Computed values

When the La–Cu complex (La_Hf–Cu_i) in monoclinic HfO2 (space group P21/c) (N↑ − N↓ equivalent to 0 μB at q = +2 and 1 μB at q = +1, higher-lying local minimum at q = +1) is calculated with DFT-HSE06 (remark: such values missed their lab check), the E_rel (q = +2, from the q = +1 geometry) is 1.02 eV, the SHR in charge state +2, from the geometry of charge state +1 is 21, the ħω_eff, charge state q = +2, along the +2/+1 configuration coordinate is 40 meV, the E_rel (q = +1, from the q = +2 geometry) is 1.12 eV, the SHR in charge state +1, from the geometry of charge state +2 is 25 and the ħω_eff, charge state q = +1, along the +2/+1 configuration coordinate is 39 meV.

When the reaction Ir(CH2CHCH2)3* → Ir(CH2CHCH2)2* + CH2CHCH2* on Ir(111) precovered with 3.7 NH per nm² (1.61 nm² cell) is calculated with RPBE//rev-vdW-DF2 (remark: the layer rearranges into a lower form than its reference; counts from the reactant's rearranged layer; the top may be too high, as its layer is in a higher form than the reactant's; the search may have missed a lower arrangement of the layer; DFT didn't follow the whole path; the saddle is mainly another motion than the bond's breaking; the reactant is unbound in this method, so this means little), the energy barrier for the surface reaction from the adsorbed initial state is 1.03 eV.

When the reaction Ru(C2H5)Cp(CO)2* → Ru(C2H4)Cp(CO)2* + H* on Ru(10-15) precovered with 11.8 H per nm² (surface cell area 1.69 nm²) is calculated with optB88-vdW//rev-vdW-DF2 (remark: the same calculation in rev-vdW-DF2 missed its lab check on clean surfaces' barriers; the barrier may be too high, as the path starts above the reactants' lowest state; it binds differently on the clean surface), the transition-state energy relative to that on the clean surface, both referenced to the gas phase is 1.65 eV.

When an In atom (bonded to 6 O at 2.11 to 2.43 Å) in a-InGaO (In:Ga = 1:5) (pristine structure from quench run 6) is calculated with r²SCAN with semicore states (remark: such values missed their lab check, which had only other elements; a learned potential made the glass), the ¹¹⁵In nuclear quadrupole coupling constant (C_Q) is -185 MHz.